First-principles data

a mean-field microkinetic model on r2SCAN+rVV10//rev-vdW-DF2 (worse than guessing on published processes) gives thermal ALD of iridium on Ir(111) with IrH(CO)₄ as the precursor, followed by O₃ and then H₂ (doses: 10 Pa for 2 s then 100 Pa for 10 s then 100 Pa for 10 s, with 5 s purges) (remark: this model missed its lab check; the model has no sink for the precursor's carbon, so any that stays limits growth; saturation is unsure, as dense layers rebuild the surface; unlimited, CVD-like growth from an endless supply of gas) a net growth per cycle (GPC) of Ir at 200 °C of 310 atoms/nm², a net growth per cycle (GPC) of Ir at 300 °C of 34000 atoms/nm² and a net growth per cycle (GPC) of Ir at 400 °C of 120000 atoms/nm².